{"compound": "GeBi2Te4", "system": "free-standing 2D crystal, uniaxial strain εyy = +0.8%, y in-plane and ⊥ shortest lattice vector", "method": "HSE06@PBE", "EA [eV]": 4.1}
{"compound": "MgHgS2", "space_group": "P3m1, No. 156", "system": "ε = +2% along [0001], all other strain components zero", "method": "PBE0@PBE", "calculated Eg [eV]": 2.3}
{"compound": "TaScO4", "space_group": "P-4m2, No. 115", "method": "rev-vdW-DF2", "formation energy [eV atom⁻¹]": -3.3}
{"compound": "lonsdaleite Ge", "method": "GFN1-xTB (tight binding)", "Voigt–Reuss–Hill shear modulus [GPa]": 30.98, "Hill Young's modulus EH [GPa]": 80.98, "elastic stiffness coefficient c11 [GPa]": 114.8, "elastic stiffness coefficient c12 [GPa]": 54.91, "elastic stiffness coefficient c13 [GPa]": 40.32, "elastic stiffness coefficient c33 [GPa]": 128.2, "experiment": "Ge (Fd-3m): Young's modulus = 133 GPa (single crystal, 298 K, whisker, along its axis); Ge (cubic, Fd-3m): shear modulus = 53.82 GPa (298 K)"}
{"compound": "Zn5S2Te3", "space_group": "R3m, No. 160", "system": "-0.75% [1-100] uniaxial strain", "method": "PET-OMAD-S (machine-learned potential)", "volume per atom [A^3/atom]": 24}
{"compound": "WSO6", "space_group": "P4mm", "method": "PBEsol", "remark": "doubtful: the cell is unstable against strain in DFT", "elastic stiffness coefficient c11 [GPa]": 405.3, "elastic stiffness coefficient c12 [GPa]": 153.3, "elastic stiffness coefficient c13 [GPa]": 49.89, "elastic stiffness coefficient c33 [GPa]": 93.10, "elastic stiffness coefficient c44 [GPa]": 41.36}
{"compound": "ReNb3S4Se4", "space_group": "P3m1, No. 156", "method": "GFN1-xTB (tight binding)", "remark": "doubtful: it relaxed to a cell whose proportions differ from the given one's by over 8%", "DOS near EF (about ±0.4 eV) [states/eV per atom]": 0.929}
{"compound": "monoclinic NiP2", "space_group": "C2/c, No. 15", "system": "biaxially strained by +1.6% in the (100) plane", "method": "PBEsol", "remark": "without LO-TO splitting", "highest phonon wavenumber at q = 0 (without LO–TO splitting) [cm^-1]": 433}
{"compound": "gamma-Ge3N4", "space_group": "Fd-3m, No. 227", "method": "PBEsol", "average electron effective mass [m₀]": 0.39}
{"compound": "GaBN2", "space_group": "P-62m, No. 189", "method": "r²SCAN+rVV10", "a-axis lattice constant [Å]": 4.928, "unit-cell parameter c [Å]": 6.408, "crystal density [g/cm³]": 4.013, "mean nearest-neighbor separation [Å]": 1.559}
{"compound": "PtBaSi3", "space_group": "I4mm, No. 107", "system": "-1.5% [001] uniaxial strain", "method": "PW91", "DOS near EF (about ±0.2 eV) [states/eV per atom]": 0.347}
{"compound": "AlGa5N6", "space_group": "P3m1, No. 156", "system": "biaxially strained by +1.6% in the (0001) plane", "method": "PBEsol", "volume per atom [A^3/atom]": 11}
{"compound": "FeB-type TiSi", "system": "+2% [001] uniaxial strain", "method": "r2SCAN", "volume per atom [A^3/atom]": 15}
{"compound": "Al3Cu2Ag2", "space_group": "I4mm, No. 107", "system": "biaxially strained by +0.5% in the (001) plane", "method": "r2SCAN", "ε⊥ (normal to the (001) plane) [%]": -0.718}
{"compound": "LaYO3", "space_group": "P3m1", "method": "PBEsol", "a-axis lattice constant [Å]": 3.779, "unit-cell parameter c [Å]": 5.913, "crystal density [g/cm³]": 6.263, "mean nearest-neighbor separation [Å]": 2.305, "minimum distance from Y to its nearest neighbors [Å]": 2.196, "largest Y–ligand distance in the first coordination shell [Å]": 2.225}
{"compound": "Ti2Cr2AgCuS8", "space_group": "Imm2, No. 44", "system": "+3% [100] uniaxial strain", "method": "HSE06", "calculated Eg [eV]": 0.6}